Computed values

Task: estimate the r2SCAN result for RhNi3Ti3 (space group P6_3/m, hexagonal).
Answer: mean interband ε2 from 800 to 2500 nm 38

Q: What does r²SCAN+rVV10 give for K4RbBr5 (space group Immm, orthorhombic)?
A: The hole mass (along a) is 3.1 m_e, the hole mass (along b) is 3.2 m_e and the hole mass (along c) is 3.5 m_e.

Q: What does r2SCAN give for AlTiHf (space group P6_3/mmc, hexagonal)?
A: The field gradient Vzz (Hf) is -1.91 ×10²¹ V/m², the field gradient's asymmetry (Hf) is 0.00, the quadrupole coupling size (Hf) is 155 MHz, the highest NQR line (Hf) is 33.3 MHz, the field gradient Vzz (Ti) is 4.17 ×10²¹ V/m² and the field gradient's asymmetry (Ti) is 0.00.

Task: estimate the r2SCAN result for Au7Cu5 (space group C2/m, monoclinic).
Answer: interband ε2 (3 eV) 7.0 and interband ε2 (5 eV) 4.8

Task: estimate the r2SCAN result for RbK2GdP2O8 (space group P-3m1, trigonal).
Answer: electrons per atom (filled shells, Rb 4p) 6.0, band centre from the valence band top (filled shells, Rb 4p) -8.99 eV, electrons per atom (filled shells, K 3p) 6.0, band centre from the valence band top (filled shells, K 3p) -11.74 eV, electrons per atom (filled shells, Gd 5d) 1.3 and band centre from the valence band top (filled shells, Gd 5d) -3.78 eV

Task: estimate the r2SCAN result for PbYH (space group P-6m2, hexagonal).
Answer: nearest neighbours (Y–H) 2.13 Å and nearest neighbours (Y–Pb) 3.34 Å

Q: What does r2SCAN give for Al8MgSr3 (space group R3m, rhombohedral)?
A: The mean Bader charge (Sr) is 1.20 e, the mean Bader charge (Mg) is 1.43 e and the mean Bader charge (Al) is -0.63 e.

Q: What does r2SCAN give for Zn4Ca (space group I4/mmm, tetragonal)?
A: The nearest neighbours (Zn–Zn) is 2.48 Å and the nearest neighbours (Ca–Zn) is 3.18 Å.

Task: estimate the r2SCAN result for In5RhLa (space group P4/mmm, tetragonal).
Answer: mean Bader basin volume (La) 22.9 Å³, mean Bader basin volume (Rh) 22.0 Å³ and mean Bader basin volume (In) 24.8 Å³

Q: What does r2SCAN give for Ra2ScO3Cl (space group P4/nmm)?
A: The field gradient Vzz (Sc) is 3.82 ×10²¹ V/m², the field gradient's asymmetry (Sc) is 0.00, the quadrupole coupling size (Sc) is 20.3 MHz, the highest NQR line (Sc) is 4.35 MHz, the field gradient Vzz (Cl) is 1.74 ×10²¹ V/m² and the field gradient's asymmetry (Cl) is 0.00.

Q: What does HSE06 give for AgKRb2Cl4 (space group Cmcm, orthorhombic)?
A: The theoretical least direct gap is 4.62 eV and the theoretical band gap with spin-orbit coupling is 4.59 eV.

Task: estimate the HSE06 result for Sm3Si2O8Cl (space group Pnma) (remark: 4f levels left out).
Answer: theoretical band gap 6.08 eV